Simulation summary

crystal & symmetry & system & theory & result \\
\hline
CaSrSn2O6 & P4/mmm & - & MACE-MPA-0 (machine-learned potential) & formation energy -2.3 eV/atom \\
monoclinic ordered PtNiGe0.5Si1.5 & Pm, no. 6 & +1.6% biaxial strain in the (001) plane, other dimensions held & DFT (PBEsol) & DOS within ~0.2 eV of E_F 0.246 states/eV per atom; E_strain 8.629 meV per atom; mean in-plane stress (negative in compression) 6.070 GPa \\